r2SCAN gives a N-on-O substitution in cubic indium oxide (charge state +3, 2 unpaired electrons, off-center N) a distance from N to O (the nearest O among the neighbors of N and of its starting site) of 1.28 Å, a distance from N to In (the nearest In among the neighbors of N and of its starting site) of 2.32 Å, a distance from N to In (the 2nd nearest In among the neighbors of N and of its starting site) of 2.56 Å, a distance from N to In (the 3rd nearest In among the neighbors of N and of its starting site) of 2.60 Å and a distance from N to In (the 4th nearest In among the neighbors of N and of its starting site) of 3.26 Å.
r²SCAN+rVV10 predicts that the reaction O-H* + Hf(OtBu)4 → O-Hf(OtBu)3* + tBuOH (Hf(OtBu)4 = tetrakis(tert-butoxo)hafnium) on Cu2O(100) with 5.6 bridging OH per nm² (a model of copper's native oxide) (1.43 nm² cell) has a length of the new Hf-O bond in the product of 1.95 Å.